compound & space group & theory & remark & enthalpy of mixing ΔH$_{mix}$ from the P312 end members CaBiAsO$_{6}$ and PbBiAsO$_{6}$ [meV per atom] \\
\hline
CaPbBi2As2O12 & C2 & hybrid DFT (HSE06) & doubtful: it includes the strain energy of another functional's geometry & 7.038 \\